Calculations on the ordered LaMg0.5Zn1.5Pt(001) surface in Cm (top layer a half-occupied layer of Zn, then LaPt) with r²SCAN yield a workfunction of 3.63 eV.
Calculations on a (110) slab of Ti7VN8 (titanium vanadium nitride) in Fm-3m (top layer Ti4N4, then Ti3VN4) with r²SCAN yield a workfunction of 3.08 eV.
With r²SCAN, we obtain for a (010) slab of Sc3CuO (scandium copper oxide) in Cmcm (top layer a half-occupied layer of Sc, then 2 Sc) a workfunction of 3.19 eV.
With r²SCAN, we obtain for the (0001) surface of SrC6 in P63/mmc (ending in 6 C over Sr) a workfunction of 3.56 eV.
With r²SCAN, we obtain for a (101) slab of Sc3FeC4 (scandium iron carbide) in Immm (top layer Sc, then Sc and 2 C) a workfunction of 3.19 eV.
With r²SCAN, we obtain for a (103) slab of Ba3Bi2O7 (barium bismuth oxide) in I4/mmm (top layer a half-occupied layer of Ba, then O) a workfunction of 2.73 eV.
Calculations on a (001) slab of MoCoB (molybdenum cobalt boride) in Pnma (top layer Co, then B) with r²SCAN yield a workfunction of 4.63 eV.
With r²SCAN, we obtain for a (001) slab of Ti3TaO8 (titanium tantalum oxide) in P2 (top layer 2 O, then Ti and Ta) a workfunction of 4.18 eV.
With r²SCAN, we obtain for the 4H-BaRuO3(10-11) surface in P6_3/mmc (top layer Ru, then O) a workfunction of 3.15 eV.
Calculations on a (001) slab of CrRhSnO6 (chromium rhodium tin oxide) in P4_2nm (top layer a half-occupied layer of CrO2, then RhO2) with r²SCAN yield a workfunction of 6.16 eV.
Calculations on a (100) slab of ZrMn4Al intermetallic in F-43m (top layer 2 Mn, then Al) with r²SCAN yield a workfunction of 3.54 eV.
With r²SCAN, we obtain for a (31-2) slab of NiV4S8 (nickel vanadium sulfide) in C2/m (top layer a half-occupied layer of S, then S, S and 2 V) a workfunction of 5.61 eV.
With r²SCAN, we obtain for the ordered FeSe1.5S0.5(001) surface in Pm (top layer S, then Fe) a workfunction of 5.05 eV.
Calculations on the Ca2ZnSbN(100) surface in P4/mmm (top layer CaSb, then CaZnN) with r²SCAN yield a workfunction of 3.87 eV.
Calculations on a (110) slab of Y6Pt13Al4 intermetallic in Im-3m (top layer 2 Al, then Pt) with r²SCAN yield a workfunction of 4.09 eV.
Calculations on a (100) slab of Nb6MnRh intermetallic in Pm-3 (top layer a half-occupied layer of Nb, then Nb2Rh) with r²SCAN yield a workfunction of 4.05 eV.